an O vacancy near the interface of amorphous HfO2 on amorphous InGa3Zn2O8, 2.0 Å into the amorphous HfO2 from interface 1; HSE06 hybrid DFT (remark: one site in one model; shallow levels aren't counted; includes a wider rearrangement of the stack; a lower structure may be missing); stable charge q between the valence and conduction band edges of a-InGa3Zn2O8 2 e
Ge_Ga point defect close to the interface of amorphous Al2O3 on amorphous InGa3Zn2O8, a-InGa3Zn2O8 side of interface 1, d = 2.1 Å; HISS (remark: one site in one model; shallow levels aren't counted); stable charge q between the valence and conduction band edges of a-InGa3Zn2O8 1 e